Simulation summary

compound & space group & case & functional & result \\
\hline
Ti₂PtGe₂ & C2/m, no. 12 & - & r2SCAN & average interband ε₂ between 800 and 2500 nm 38 \\
CuAuZn₂ & Pmmn, no. 59 & - & r2SCAN & plasma energy 8.56 eV; root-mean-square Fermi velocity 12.6 ×10⁵ m/s; ρλ 8.70 ×10⁻¹⁶ Ω m²; minimum plasma frequency 8.14 eV; maximum plasma frequency 9.09 eV; ρ × λ (best axis) 7.83 ×10⁻¹⁶ Ω m² \\
C₁₆H₂₀Br₄CdN₆O₈ & P1̄, no. 2 & - & r2SCAN+rVV10 & elastic tensor component C44 9.4 GPa; elastic tensor component C55 11.6 GPa; elastic tensor component C66 22.5 GPa; elastic tensor component C14 1.0 GPa; elastic tensor component C15 12.7 GPa; elastic tensor component C16 22.0 GPa \\
FrPH & P1, no. 1 & - & r2SCAN+rVV10 & electron effective mass m* 0.48 m_e \\
Sc₄InSnN₂ & P6̄m2, no. 187 & 119Sn Mössbauer spectroscopy & r2SCAN & chemical isomer shift of tin relative to SnO₂ or CaSnO₃ 2.13 mm/s; Sn quadrupole splitting 2.75 mm/s; electric field gradient Vzz at Sn -33.2 ×10²¹ V/m²; electric field gradient asymmetry η at the tin nucleus 0.00 \\
BaB2S4 & Cccm & - & r2SCAN & electron effective mass m* 0.65 m_e \\
Mn₂AlSi & I4/mmm, no. 139 & - & r2SCAN & CIE 1976 lightness 76; CIE a* 0.00; color parameter b* 1; chroma in the CIE L*a*b* colour space 1 \\
NbV2Te6 & C2/m & - & r2SCAN+rVV10 & V/N 26.1 A^3/atom \\
LaY₂ScSe₆ & R3, no. 146 & - & r2SCAN+rVV10 shifted to the HSE06 gap & energy at which direct absorption first reaches 1 per micrometre 2.96 eV; calculated absorption onset relative to the band gap 0.25 eV; energy at which direct absorption first reaches 10 per micrometre 3.06 eV; direct optical absorption coefficient α at λ = 589 nm 0.00 per μm; theoretical maximum power conversion efficiency of a 0.5 μm thick solar cell from direct absorption 4.7 % \\
KPtAgH6 & P312 & - & r2SCAN & Bader volume averaged over K sites 22.7 Å3; Bader volume averaged over Pt sites 21.8 Å3; Bader volume averaged over Ag sites 22.6 Å3; Bader volume averaged over H sites 8.5 Å3 \\
LaMoB₃ & P2₁/m, no. 11 & - & r2SCAN & bulk elastic modulus 175 GPa \\
Mg₂CdPuO₆ & R3, no. 146 & - & r2SCAN+U & Mg–O nearest-neighbor distance 2.04 angstrom; Pu–O nearest-neighbor distance 2.07 angstrom; Cd–O nearest-neighbor distance 2.22 angstrom \\
3R-MoSeS & R3m & - & r2SCAN+rVV10 shifted to the HSE06 gap & static refractive index n(0) 3.56; high-frequency dielectric constant ε∞ 12.7; optical constant n at 589 nm 4.48; Δn(λ → ∞) 0.771; Δn(589 nm) 1.639; energy at which direct absorption first reaches 1 per micrometre 2.02 eV \\
BaMnO(BO₃) & Pnma, no. 62 & - & r2SCAN+U & G 40.0 GPa; modulus of elasticity 105 GPa; lateral contraction ratio ν 0.31; ρ 4.96 g/cc; bulk modulus B 91.5 GPa; universal elastic anisotropy (AU) 1.1 \\
Co₃Sn₇ & Im3̄m, no. 229 & - & r2SCAN & bare Drude plasma energy 1.63 eV; position of the lowest plasmon resonance 15.28 eV; solar absorptance αs (opaque) 41 %; T_lum (film thickness 10 nm) 14 %; average interband ε₂ between 800 and 2500 nm 43 \\
CaRuVO₆ & P3̄1c, no. 163 & - & r2SCAN & E_form -2.18 eV atom⁻¹ \\
InRhF6 & R-3 & - & r2SCAN & in-plane (ab) electron effective mass 2.8 m_e; effective electron mass in the c direction 1.5 m_e \\
NbW₂B₄ & Immm, no. 71 & - & r2SCAN & E_form -0.53 eV atom⁻¹ \\
AuScSe₂ & R3̄m, no. 166 & - & r2SCAN+rVV10 & E_form -1.15 eV atom⁻¹ \\
K2SmP2S7 & C2 & - & r2SCAN+rVV10 & P–S nearest-neighbor distance 2.00 angstrom; Sm–S nearest-neighbor distance 2.86 angstrom; K–S nearest-neighbor distance 3.16 angstrom \\
Li₅Zr₃S₈ & R3̄m, no. 166 & - & r2SCAN & ε″ (interband, 3 eV) 4.3; ε″ (interband, 5 eV) 5.9 \\
PbLaAgTe₃ & P2₁/m, no. 11 & - & r2SCAN+rVV10 & n(La 4f) per atom summed over filled states 0.2; centroid of the occupied La 4f PDOS (E_VBM = 0) -1.26 eV; n(Te 5s) per atom summed over filled states 1.7; centroid of the occupied Te 5s PDOS (E_VBM = 0) -10.68 eV; n(Te 5p) per atom summed over filled states 4.5; centroid of the occupied Te 5p PDOS (E_VBM = 0) -2.03 eV \\
Na2CaPuO4 & P2/m & - & r2SCAN+U & hull distance 4 meV/atom; ρ 5.83 g/cc \\
LaRhBi₂ & P4/nmm, no. 129 & - & r2SCAN+rVV10 & ε″ (interband, 3 eV) 10; ε″ (interband, 5 eV) 8.5 \\
C₁₂H₁₂BiI₃N₂ & P1̄, no. 2 & - & r2SCAN+rVV10 & effective mass of electrons at an angle of 9° to [110] 0.95 m_e; effective mass of electrons at an angle of 17° to [11̄0] 1.5 m_e; conduction-band effective mass at 13° from the normal to the (001) plane 4.9 m_e \\
TaMn₂ & Fd3̄m, no. 227 & - & r2SCAN & bare Drude plasma energy 2.51 eV; position of the lowest plasmon resonance 21.15 eV; solar absorptance αs (opaque) 39 %; T_lum (film thickness 10 nm) 15 %; average interband ε₂ between 800 and 2500 nm 50 \\
TiNi₁₄Cu & P4/mmm, no. 123 & - & r2SCAN & magnetic moment 0.50 Bohr magnetons per atom \\
Ni8AlGe2 & C2/m & - & r2SCAN & R(450 nm) 48 %; R(550 nm) 54 %; R(633 nm) 60 %; R(650 nm) 61 % \\
C₁₂H₂₄N₂O₂ & P2₁/c, no. 14 & - & r2SCAN & r2SCAN Eg w/o SOC 5.25 eV \\
DyAgSi & P6̄2m, no. 189 & - & r2SCAN & E_form -0.65 eV atom⁻¹ \\
Sr₈IrAg₂ & C2/m, no. 12 & - & r2SCAN+rVV10 & net μ_spin (SOC) 0.85 μB per formula unit \\
CaScAgIn & F4̄3m, no. 216 & - & r2SCAN & real part of the dielectric constant at a wavelength of 633 nm -0.90; ε″(633 nm) 12 \\